{"formula": "InSb (F-43m) with Ge on 1.56% of the Sb sites (2.3×10²⁰ cm⁻³)", "case": "periodic array of neutral dopants, at the undoped r2SCAN+rVV10 lattice, no spin-orbit coupling", "xc": "r2SCAN", "remark": "not checked against measurements", "VBM position above E_F [eV]": 0.126, "depth of the Fermi level below the CBM [eV]": 0.220}
{"formula": "C-doped BAs (F-43m, 6.25% of As sites substituted, 2.3×10²¹ cm⁻³)", "case": "periodic array of neutral dopants, at the undoped r2SCAN lattice, no spin-orbit coupling", "xc": "r2SCAN", "remark": "not checked against measurements", "rigid-band E_V − E_F of the undoped host at the same hole density [eV]": 0.596, "density of states at the Fermi energy for a rigid-band model of the pristine host with equal hole density [per eV per cm³]": 6.4e+21}